Simulation summary

BiSbSe3 [R3m, no. 160]
functional: PET-OMat-S+D3(BJ) (machine-learned potential)
lowest zone-centre optic mode frequency (negative when imaginary): 47.71 1/cm

CoPt [Pmma]
functional: MACE-MPA-0 (machine-learned potential)
lowest zone-centre optic mode frequency (negative when imaginary): 75.72 1/cm

ZrWC2 [P-6m2, no. 187]
functional: GGA-PBEsol
lowest zone-centre optic mode frequency (negative when imaginary): 170.1 1/cm

TaVP2 [Imm2, no. 44]
functional: MACE-MPA-0 (machine-learned potential)
lowest zone-centre optic mode frequency (negative when imaginary): 160.2 1/cm

La2MnGa6 [Fm-3m, no. 225]
functional: MACE-MPA-0 (machine-learned potential)
lowest zone-centre optic mode frequency (negative when imaginary): 73.11 1/cm

CdHgSSe [P3m1, no. 156]
functional: Stillinger-Weber (force field)
lowest zone-centre optic mode frequency (negative when imaginary): 64.78 1/cm

Fe5Ni2 [C2/m, no. 12]
functional: MACE-MPA-0 (machine-learned potential)
lowest zone-centre optic mode frequency (negative when imaginary): 100.8 1/cm

MoSeTe [P63mc, no. 186]
functional: PET-OMat-S+D3(BJ) (machine-learned potential)
lowest zone-centre optic mode frequency (negative when imaginary): 28.15 1/cm

InGa2Al2As5 [R3m, no. 160]
functional: PET-MAD-S 1.6 (machine-learned potential)
lowest zone-centre optic mode frequency (negative when imaginary): 40.63 1/cm

Co2InSb [P21, no. 4]
functional: PET-OMat-S (machine-learned potential)
lowest zone-centre optic mode frequency (negative when imaginary): 87.09 1/cm

Ga2AlPAs2 [P3m1, no. 156]
functional: GGA-PBE
lowest zone-centre optic mode frequency (negative when imaginary): 62.01 1/cm

TiMoCo2Si2 [Pmc21, no. 26]
functional: PET-OMat-S (machine-learned potential)
lowest zone-centre optic mode frequency (negative when imaginary): 150.6 1/cm

Fe3Ni2 [R-3m, no. 166]
functional: EAM (force field)
lowest zone-centre optic mode frequency (negative when imaginary): 208.1 1/cm

Ga3Al2AsSb4 [Cm]
functional: PET-OMAD-S (machine-learned potential)
lowest zone-centre optic mode frequency (negative when imaginary): 51.21 1/cm

Sn5ZnO6 [Pmm2, no. 25]
functional: PBE+D3(BJ)
lowest zone-centre optic mode frequency (negative when imaginary): 48.90 1/cm
average ε∞: 7.566

TiSnSe4 [P2/m, no. 10]
functional: LDA
lowest zone-centre optic mode frequency (negative when imaginary): 51.88 1/cm

NaAgCo2O4 [C2/m, no. 12]
functional: GGA-PBEsol
lowest zone-centre optic mode frequency (negative when imaginary): 49.69 1/cm

HfTiN [Cmmm]
functional: PET-MAD-S 1.6 (machine-learned potential)
lowest zone-centre optic mode frequency (negative when imaginary): 28.83 1/cm

Sb4S3Te3 [Cm, no. 8]
functional: PET-MAD-S 1.6+D3(BJ) (machine-learned potential)
lowest zone-centre optic mode frequency (negative when imaginary): 13.29 1/cm

Mg2SnBr6 [C2/m, no. 12]
functional: PBE+D3(BJ)
lowest zone-centre optic mode frequency (negative when imaginary): 37.68 1/cm

Sn2Ge3S2Te3 [Cm, no. 8]
functional: PET-MAD-S 1.6 (machine-learned potential)
lowest zone-centre optic mode frequency (negative when imaginary): 41.50 1/cm

TiNiSi [F-43m, no. 216]
functional: MACE-MPA-0 (machine-learned potential)
lowest zone-centre optic mode frequency (negative when imaginary): 235.9 1/cm

Mg2CdZnO4 [P3m1, no. 156]
functional: r²SCAN
lowest zone-centre optic mode frequency (negative when imaginary): 55.86 1/cm

Mo2P2O [R-3m, no. 166]
functional: PET-MAD-S 1.6 (machine-learned potential)
lowest zone-centre optic mode frequency (negative when imaginary): 81.18 1/cm

InGaAlP3 [P3m1, no. 156]
functional: MACE-MPA-0 (machine-learned potential)
lowest zone-centre optic mode frequency (negative when imaginary): 61.02 1/cm

SnGe2STe2 [Cm, no. 8]
functional: PET-MAD-S 1.6 (machine-learned potential)
lowest zone-centre optic mode frequency (negative when imaginary): 57.21 1/cm

AuSbTe2 [R3m]
functional: PET-OMAD-S (machine-learned potential)
lowest zone-centre optic mode frequency (negative when imaginary): 77.27 1/cm

TaNbFe4Al2 [R-3m, no. 166]
functional: MACE-MPA-0 (machine-learned potential)
lowest zone-centre optic mode frequency (negative when imaginary): 135.7 1/cm

InGaSb2 [Cm, no. 8]
functional: GGA-PBE
lowest zone-centre optic mode frequency (negative when imaginary): 39.01 1/cm

Au2AgSn [P-6m2]
functional: LDA
lowest zone-centre optic mode frequency (negative when imaginary): 81.24 1/cm

Al5As4Sb [I-4m2]
functional: GGA-PBEsol
lowest zone-centre optic mode frequency (negative when imaginary): 57.07 1/cm

CdGeN2 [P3m1]
functional: GGA-PBEsol
lowest zone-centre optic mode frequency (negative when imaginary): 81.03 1/cm